DFT results

Crystal  Space group  System  Method  Remark  Outward displacement from the ideal bulk position [Å]  Lateral displacement relative to the bulk-terminated position [Å]  net Bader charge [e]  Shortest O-Ce interatomic distance [Å]
CeO2  Fm-3m  (311) surface plane, fluorite (C1) structure, 16.4-Å slab relaxed in the (1×1) cell, d = 0.82 Å at the cut, O outermost on each face, for the O atom 1.48 Å deeper than the outermost atom  DFT (r2SCAN)  the clean faces are a reconstruction, which may need heat to form  -0.02  0.08  -1.19  2.218